DFT results

| Formula | Symmetry | System | Functional | Calculated width of the largest electronic gap close to E$_F$ [eV] | Calculated occupied-unoccupied gap [eV] |
|---|---|---|---|---|---|
| AgHg$_2$TlS$_4$ | I$\bar{4}$2m | Cu atom occupying an Ag lattice site, 1-in-4 replacement | r2SCAN0 | 1.151 | 1.151 |